Calculated properties

| Compound | Symmetry | Functional | Result |
|---|---|---|---|
| ScLaGe | No. 139 | DFT (PBEsol) | surface energy of the lowest termination of the easiest face 0.66 J/m²; work function of the lowest termination of the easiest face 2.32 eV |
| Mg3Rh3Sb | R-3m | DFT (r2SCAN) | surface energy of the lowest termination of the easiest face 0.80 J/m²; work function of the lowest termination of the easiest face 4.25 eV |
| CoFe7 | No. 229 | DFT (r2SCAN) | surface energy of the lowest termination of the easiest face 2.54 J/m²; work function of the lowest termination of the easiest face 4.93 eV |
| Co2AlGe2 | P-3m1 | DFT (r2SCAN) | surface energy of the lowest termination of the easiest face 1.03 J/m²; work function of the lowest termination of the easiest face 4.94 eV |
| TiP-type HfAs | - | DFT (r2SCAN) | surface energy of the lowest termination of the easiest face 1.07 J/m²; work function of the lowest termination of the easiest face 4.88 eV |
| BiTi2 | No. 139 | r2SCAN+rVV10 | surface energy of the lowest termination of the easiest face 0.77 J/m² |
| Zr3TaSe8 | R-3m | DFT (r2SCAN) | surface energy of the lowest termination of the easiest face 0.04 J/m²; work function of the lowest termination of the easiest face 5.12 eV |
| GaCu2Y3 | No. 164 | DFT (r2SCAN) | surface energy of the lowest termination of the easiest face 1.14 J/m²; work function of the lowest termination of the easiest face 3.47 eV |
| Ga3CrMg2 | No. 63 | DFT (r2SCAN) | surface energy of the lowest termination of the easiest face 0.78 J/m²; work function of the lowest termination of the easiest face 3.87 eV |
| RhU2Ge2 | No. 12 | DFT (r2SCAN) | surface energy of the lowest termination of the easiest face 0.99 J/m² |
| Sc3Sb2S | P-3m1 | r2SCAN+rVV10 | surface energy of the lowest termination of the easiest face 0.69 J/m²; work function of the lowest termination of the easiest face 3.73 eV |
| Ti3SiO | No. 63 | DFT (r2SCAN) | surface energy of the lowest termination of the easiest face 1.58 J/m²; work function of the lowest termination of the easiest face 3.89 eV |
| HfSc5N6 | No. 12 | DFT (r2SCAN) | surface energy of the lowest termination of the easiest face 1.44 J/m²; work function of the lowest termination of the easiest face 2.42 eV |
| SnBa6O2 | No. 12 | r2SCAN+rVV10 | surface energy of the lowest termination of the easiest face 0.25 J/m²; work function of the lowest termination of the easiest face 2.72 eV |
| Fe2Al3 | I4/mmm | DFT (PBEsol) | surface energy of the lowest termination of the easiest face 1.28 J/m²; work function of the lowest termination of the easiest face 3.24 eV |
| MoTa2 | No. 139 | r2SCAN+rVV10 | surface energy of the lowest termination of the easiest face 3.01 J/m²; work function of the lowest termination of the easiest face 4.95 eV |
| InCo2Zr2 | No. 127 | r2SCAN+rVV10 | surface energy of the lowest termination of the easiest face 1.63 J/m²; work function of the lowest termination of the easiest face 4.39 eV |
| Th2AsTe2 | No. 164 | r2SCAN+rVV10 | surface energy of the lowest termination of the easiest face 0.14 J/m²; work function of the lowest termination of the easiest face 5.11 eV |
| MnMo4Ta5 | No. 123 | DFT (r2SCAN) | surface energy of the lowest termination of the easiest face 2.89 J/m²; work function of the lowest termination of the easiest face 4.71 eV |
| Ta2Ti3C4 | No. 164 | DFT (r2SCAN) | surface energy of the lowest termination of the easiest face 2.10 J/m²; work function of the lowest termination of the easiest face 4.39 eV |
| Nb3ZrC4 | No. 166 | r2SCAN+rVV10 | surface energy of the lowest termination of the easiest face 1.90 J/m²; work function of the lowest termination of the easiest face 3.55 eV |
| L12 scandium trialuminide | - | DFT (r2SCAN) | surface energy of the lowest termination of the easiest face 1.35 J/m²; work function of the lowest termination of the easiest face 4.39 eV |
| Sc2RuTl | P4/mmm | DFT (r2SCAN) | surface energy of the lowest termination of the easiest face 0.92 J/m²; work function of the lowest termination of the easiest face 3.85 eV |
| ScNiSn | P-62m | DFT (r2SCAN) | surface energy of the lowest termination of the easiest face 1.03 J/m² |
| OsMn3Zr2 | No. 194 | DFT (r2SCAN) | surface energy of the lowest termination of the easiest face 1.75 J/m²; work function of the lowest termination of the easiest face 4.03 eV |
| Sc2AsS | No. 62 | DFT (r2SCAN) | surface energy of the lowest termination of the easiest face 0.94 J/m²; work function of the lowest termination of the easiest face 3.86 eV |
| NiTc2Hf3 | No. 123 | DFT (r2SCAN) | surface energy of the lowest termination of the easiest face 1.60 J/m²; work function of the lowest termination of the easiest face 3.30 eV |
| ZrHfN2 | No. 166 | DFT (r2SCAN) | surface energy of the lowest termination of the easiest face 1.60 J/m²; work function of the lowest termination of the easiest face 2.10 eV |
| β-V2N | P-31m | DFT (r2SCAN) | surface energy of the lowest termination of the easiest face 2.38 J/m²; work function of the lowest termination of the easiest face 4.28 eV |
| SnGaY2 | No. 11 | r2SCAN+rVV10 | surface energy of the lowest termination of the easiest face 1.02 J/m²; work function of the lowest termination of the easiest face 2.84 eV |
| rock-salt scandium monoarsenide | - | r2SCAN+rVV10 | surface energy of the lowest termination of the easiest face 0.92 J/m²; work function of the lowest termination of the easiest face 4.36 eV |
| SnPt2U2 | No. 136 | DFT (r2SCAN) | surface energy of the lowest termination of the easiest face 1.14 J/m²; work function of the lowest termination of the easiest face 3.59 eV |